Computed values

low-density a-InGaZnO4 (ρ = 5.53 g/cm³), O atom (bonded to 2 Ga and 1 Zn; 3.26 Å from the defect) at interstitial H (charge -1; as a hydroxyl; nearest metals Ga at 2.3 Å, Zn at 2.6 Å, In at 2.8 Å, In at 2.8 Å and Zn at 2.9 Å) / DFT-r2SCAN (remark: not checked against measurements; a learned potential made the glass; it may ionize in a larger cell; metals trap two of the electrons, and in HSE06 such forms are almost never as stable as charge +1; includes a lasting rearrangement of the glass; without the cell's charged background, about 0.2 eV higher per unit of positive charge; with the core hole its sign may differ) / initial-state oxygen 1s core-electron binding energy minus its mean value in the film without defects -0.17 eV / initial-state chemical shift of the O 1s XPS binding energy from the same atom's defect-free value -0.31 eV
amorphous multicomponent oxide with In, Ga and Zn cations in a mole ratio of 5:1:6, O atom (bonded to 1 In and 3 Zn; 3.64 Å from the defect) at interstitial H (charge +1; as a hydroxyl; nearest metals Zn at 2.6 Å, Zn at 2.6 Å, In at 2.6 Å, Zn at 2.8 Å and Zn at 2.8 Å) / DFT-r2SCAN (remark: not checked against measurements; a learned potential made the glass; includes a lasting rearrangement of the glass; without the cell's charged background, about 0.2 eV higher per unit of positive charge; with the core hole its sign may differ) / initial-state oxygen 1s core-electron binding energy minus its mean value in the film without defects 0.41 eV / initial-state chemical shift of the O 1s XPS binding energy from the same atom's defect-free value -0.03 eV
am-In2O3, O atom (bonded to 4 In; 3.05 Å from the defect) at an O vacancy holding two H (charge +2; as one H on metal and a hydroxyl; the missing O was bonded to 4 In; nearest metals In at 2.1 Å, In at 2.5 Å, In at 2.8 Å, In at 2.9 Å and In at 3.5 Å) / DFT-r2SCAN (remark: not checked against measurements; a learned potential made the glass; without the cell's charged background, about 0.2 eV higher per unit of positive charge; with the core hole its sign may differ) / initial-state oxygen 1s core-electron binding energy minus its mean value in the film without defects 0.31 eV / initial-state chemical shift of the O 1s XPS binding energy from the same atom's defect-free value 0.03 eV
amorphous In-Ga-Zn oxide (In:Ga:Zn = 3:1:1), O atom (bonded to 3 In; 3.84 Å from the defect) at an O vacancy (charge 0; the missing O was bonded to 4 In; nearest metals In at 1.9 Å, In at 2.0 Å, In at 2.6 Å, In at 2.6 Å and In at 3.6 Å) / DFT-r2SCAN (remark: not checked against measurements; a learned potential made the glass; with the core hole its sign may differ) / initial-state oxygen 1s core-electron binding energy minus its mean value in the film without defects -0.13 eV / initial-state chemical shift of the O 1s XPS binding energy from the same atom's defect-free value -0.06 eV
amorphous multicomponent oxide with In, Ga and Zn cations in a mole ratio of 2:2:1, O atom (bonded to 2 In and 1 Ga; 3.05 Å from the defect) at interstitial H (charge -1; as a hydroxyl; nearest metals Ga at 2.3 Å, In at 2.4 Å, In at 2.4 Å, Zn at 2.5 Å and Ga at 2.5 Å) / DFT-r2SCAN (remark: not checked against measurements; a learned potential made the glass; it may ionize in a larger cell; metals trap two of the electrons, and in HSE06 such forms are almost never as stable as charge +1; without the cell's charged background, about 0.2 eV higher per unit of positive charge; with the core hole its sign may differ) / initial-state oxygen 1s core-electron binding energy minus its mean value in the film without defects -0.67 eV / initial-state chemical shift of the O 1s XPS binding energy from the same atom's defect-free value 0.12 eV
amorphous In-Ga-Zn oxide (In:Ga:Zn = 1:1:2), O atom (bonded to 1 Ga and 3 Zn; 3.40 Å from the defect) at an O vacancy (charge 0; the missing O was bonded to 1 In and 2 Zn; nearest metals In at 1.8 Å, Zn at 1.8 Å, Zn at 2.2 Å, Zn at 2.8 Å and In at 3.4 Å) / DFT-r2SCAN (remark: not checked against measurements; a learned potential made the glass; with the core hole its sign may differ) / initial-state oxygen 1s core-electron binding energy minus its mean value in the film without defects 0.09 eV / initial-state chemical shift of the O 1s XPS binding energy from the same atom's defect-free value 0.08 eV
amorphous multicomponent oxide with In, Ga and Zn cations in a mole ratio of 1:3:2, O atom (bonded to 2 In and 1 Zn; 3.84 Å from the defect) at an O vacancy (charge 0; the missing O was bonded to 2 In and 1 Ga; nearest metals Ga at 1.6 Å, In at 1.7 Å, In at 2.2 Å, Zn at 2.7 Å and Ga at 2.7 Å) / DFT-r2SCAN (remark: not checked against measurements; a learned potential made the glass; with the core hole its sign may differ) / initial-state oxygen 1s core-electron binding energy minus its mean value in the film without defects -1.11 eV / initial-state chemical shift of the O 1s XPS binding energy from the same atom's defect-free value -0.16 eV
amorphous multicomponent oxide with In, Ga and Zn cations in a mole ratio of 3:1:2, O atom (bonded to 3 In and 1 Zn; 3.41 Å from the defect) at interstitial H (charge +1; as a hydroxyl; nearest metals Zn at 2.4 Å, In at 2.5 Å, Ga at 2.6 Å, Ga at 2.9 Å and In at 2.9 Å) / DFT-r2SCAN (remark: not checked against measurements; a learned potential made the glass; includes a lasting rearrangement of the glass; without the cell's charged background, about 0.2 eV higher per unit of positive charge; with the core hole its sign may differ) / initial-state oxygen 1s core-electron binding energy minus its mean value in the film without defects 0.03 eV / initial-state chemical shift of the O 1s XPS binding energy from the same atom's defect-free value 0.08 eV
amorphous multicomponent oxide with In, Ga and Zn cations in a mole ratio of 1:3:6, O atom (bonded to 1 Ga and 3 Zn; 3.61 Å from the defect) at an O vacancy (charge 0; the missing O was bonded to 1 Ga and 3 Zn; nearest metals Zn at 2.1 Å, Zn at 2.1 Å, Zn at 2.5 Å, Ga at 2.6 Å and Ga at 3.1 Å) / DFT-r2SCAN (remark: not checked against measurements; a learned potential made the glass; with the core hole its sign may differ) / initial-state oxygen 1s core-electron binding energy minus its mean value in the film without defects -0.02 eV / initial-state chemical shift of the O 1s XPS binding energy from the same atom's defect-free value -0.17 eV
am-Ga2O3, O atom (bonded to 3 Ga; 3.25 Å from the defect) at an O vacancy (charge 0; the missing O was bonded to 3 Ga; nearest metals Ga at 1.6 Å, Ga at 1.6 Å, Ga at 1.9 Å, Ga at 3.4 Å and Ga at 3.5 Å) / DFT-r2SCAN (remark: not checked against measurements; a learned potential made the glass; with the core hole its sign may differ) / initial-state oxygen 1s core-electron binding energy minus its mean value in the film without defects -0.12 eV / initial-state chemical shift of the O 1s XPS binding energy from the same atom's defect-free value -0.21 eV